{"compound": "reaction Hf(CH3O)(MeCp)(CH3)* → Hf(CH3O)(MeCp)* + CH3* on Hf/N-terminated HfN(100)", "method": "rev-vdW-DF2", "remark": "the saddle has no imaginary mode on a rigid slab", "length of the breaking Hf-C bond in the transition state [Å]": 3.41, "q_ads(TS), net Bader charge [e]": -0.73, "ZPE difference between transition state and initial state [eV]": -0.03}